Simulation summary

According to GGA-PBE, the PdNiGe2 (100) surface in Pmn2_1 (7.1 Å film) has a work function of 4.49 eV.
At the r²SCAN level, a (0001) film of Mn3Sn (about 8 Å thick, with Ti for the outermost Mn) (remark: doubtful) shows a work function of 4.45 eV.